We ran hybrid DFT (HSE06) on an added N atom (bonded to 1 Al at 1.78 Å, 1 Ga at 1.89 Å and 1 In at 2.12 Å; 0.1 Å into the amorphous InGaZnO4 from the interface) at an O vacancy with added N (charge -1; 0.1 Å into the amorphous InGaZnO4 from the interface) in a stack of amorphous Al2O3 on amorphous InGaZnO4 (remark: one small model of the interface; includes a wider rearrangement of the stack) and found that its nitrogen partial atomic charge (IAO scheme, ground state) is -1.05 e. When an N atom (bonded to 1 H at 1.02 Å and 2 Si at 1.69 to 1.71 Å; 5.0 Å into the amorphous Si3N4 from the interface) in a stack of Si3N4 on GaN(1-100) is calculated with hybrid DFT (HSE06) (remark: one small model of the interface), the nitrogen partial atomic charge (IAO scheme, ground state) is -1.04 e. We ran hybrid DFT (HSE06) on an N atom (bonded to 3 Si at 1.77 to 1.82 Å; 1.0 Å into the 4H-SiC from the interface at the C face (000-1) of 4H-SiC) in a stack of nitrided SiO2 on the polar faces of 4H-SiC (remark: one small model of the interface) and found that its nitrogen partial atomic charge (IAO scheme, ground state) is -1.03 e. When an N atom (bonded to 3 Si at 1.71 to 1.84 Å; 2.4 Å from the defect's centre; 3.0 Å into the amorphous Si3N4 from the interface) at interstitial H (charge -1; 1.1 Å into the amorphous Si3N4 from the interface) in a stack of Si3N4/Si(001) is calculated with hybrid DFT (HSE06) (remark: one small model of the interface), the nitrogen partial atomic charge (IAO scheme, ground state) is -1.13 e. We ran hybrid DFT (HSE06) on an N atom (bonded to 3 Al at 1.77 to 1.82 Å; 0.2 Å from the defect's centre; 1.0 Å into the amorphous Al2O3 from the interface at the N face (000-1) of Al0.25Ga0.75N) at an O vacancy (charge 0; 1.1 Å into the amorphous Al2O3 from the interface at the N face (000-1) of Al0.25Ga0.75N) in a stack of Al2O3 on Al0.25Ga0.75N(0001) (remark: one small model of the interface; the glass has partly ordered; atoms move off their sites) and found that its nitrogen partial atomic charge (IAO scheme, ground state) is -1.15 e. We ran hybrid DFT (HSE06) on an N atom (bonded to 3 Si at 1.67 to 1.80 Å; 4.6 Å into the amorphous Si2N2O from the interface) in a stack of Si2N2O/Si(001) (remark: one small model of the interface) and found that its nitrogen partial atomic charge (IAO scheme, ground state) is -1.12 e. We ran hybrid DFT (HSE06) on an N atom (bonded to 4 Ga at 1.94 to 1.95 Å; 5.0 Å from the defect's centre; 4.0 Å into the GaN from the interface at the Ga face (0001) of GaN) at interstitial H (charge -1; 5.2 Å into the GaN from the interface at the Ga face (0001) of GaN) in a stack of SiO2 on the polar faces of GaN (remark: one small model of the interface) and found that its nitrogen partial atomic charge (IAO scheme, ground state) is -0.86 e. When an N atom (bonded to 1 Al at 1.90 Å and 3 Ga at 1.96 Å; 1.0 Å into the Al0.5Ga0.5N from the interface at the Ga face (0001) of GaN) in a stack of Al0.5Ga0.5N/GaN(0001) with the Al0.5Ga0.5N coherently strained to the substrate is calculated with hybrid DFT (HSE06) (remark: one small model of the interface; the alloy is an ordered stand-in), the nitrogen partial atomic charge (IAO scheme, ground state) is -0.91 e. When an N atom (bonded to 1 H at 1.01 Å and 2 Si at 1.70 to 1.74 Å; 5.1 Å from the defect's centre; 2.9 Å into the amorphous Si3N4 from the interface) at an N vacancy (charge -3; 5.8 Å into the amorphous Si3N4 from the interface) in a stack of SiO2 on Si3N4 is calculated with hybrid DFT (HSE06) (remark: one small model of the interface; atoms move off their sites), the nitrogen partial atomic charge (IAO scheme, ground state) is -1.03 e.